Computed values

With PBEsol+D3, we obtain for a sheet of 2H-SnS2 [P-3m1] (3 layers) a directionally averaged hole effective mass (harmonic mean) of 1.142 m₀. Calculations on Cs$_{2}$Rb$_{2}$OAt$_{2}$ [I4/mmm, No. 139] with DFT (LDA) yield a directionally averaged hole effective mass (harmonic mean) of 1.357 m₀. With DFT (r2SCAN), we obtain for La$_{4}$SnPbO$_{10}$ [P2/m, No. 10] a directionally averaged hole effective mass (harmonic mean) of 1.871 m₀, a G$_{VRH}$ of 65.48 GPa, a Young's modulus (Voigt–Reuss–Hill average) of 171.9 GPa, a ΔE$_{mix}$ vs. Pbam La$_{2}$SnO$_{5}$ and Pbam La$_{2}$PbO$_{5}$ of 2.012 meV per atom, a ν$_{H}$ of 0.313 and a polycrystalline longitudinal sound velocity of 5.558 km s⁻¹. With hybrid DFT (HSE06), we obtain for LuOF [R$\bar{3}$m, No. 166] a directionally averaged hole effective mass (harmonic mean) of 3.181 m₀. With DFT (LDA), we obtain for Li4Tl2ICl5 [I-42m] a directionally averaged hole effective mass (harmonic mean) of 1.472 m₀ and a ΔE$_{mix}$ vs. P$\bar{4}$m2 Li$_{2}$TlI$_{3}$ and P$\bar{4}$m2 Li$_{2}$TlCl$_{3}$ of 28.13 meV per atom. Calculations on TiP2O6F2 [P-3] with rVV10 (remark: doubtful) yield a directionally averaged hole effective mass (harmonic mean) of 3.565 m₀. With DFT (r2SCAN), we obtain for BeCd$_{2}$Te$_{3}$ [Cmc2$_{1}$, No. 36] a directionally averaged hole effective mass (harmonic mean) of 0.305 m₀. With DFT (r2SCAN), we obtain for Cd3MgS3Se [Pmm2] a directionally averaged hole effective mass (harmonic mean) of 0.447 m₀. With mTASK, we obtain for SnPtS$_{2}$Se$_{2}$ [C2/m, No. 12] a directionally averaged hole effective mass (harmonic mean) of 0.593 m₀ and a median optical transition energy E$_{med}$ of 4.600 eV. Calculations on NaMg2AlSe2S2 [Fmm2] with hybrid DFT (HSE06) yield a directionally averaged hole effective mass (harmonic mean) of 1.728 m₀ and a ΔE$_{mix}$ vs. I$\bar{4}$2m NaMg$_{2}$AlS$_{4}$ and I$\bar{4}$2m NaMg$_{2}$AlSe$_{4}$ of 5.511 meV per atom. Calculations on Mg$_{2}$GaPN$_{4}$ [Pmn2$_{1}$, No. 31] with DFT (LDA) (remark: doubtful) yield a directionally averaged hole effective mass (harmonic mean) of 1.492 m₀. Calculations on Y4Hf3O12 [P-1] with r2SCAN+rVV10 (remark: doubtful) yield a directionally averaged hole effective mass (harmonic mean) of 1.989 m₀. With TASK, we obtain for Ba$_{2}$SnTiO$_{6}$ [Fm$\bar{3}$m, No. 225] (remark: doubtful) a directionally averaged hole effective mass (harmonic mean) of 1.157 m₀. With hybrid DFT (HSE06), we obtain for KLiSeO$_{4}$ [Imm2, No. 44] (remark: doubtful) a directionally averaged hole effective mass (harmonic mean) of 2.320 m₀. With r2SCAN+D3(BJ), we obtain for a sheet of Mo2SSeTe2 [Cm, no. 8] (2-layer) a directionally averaged hole effective mass (harmonic mean) of 2.498 m₀. Calculations on In$_{6}$Al$_{3}$GaP$_{4}$As$_{6}$ [Pm, No. 6] with DFT (r2SCAN) yield a directionally averaged hole effective mass (harmonic mean) of 0.170 m₀ and a ΔE$_{mix}$ vs. R3m In$_{3}$Ga$_{2}$P$_{2}$As$_{3}$ and R3m In$_{3}$Al$_{2}$P$_{2}$As$_{3}$ of -1.930 meV per atom.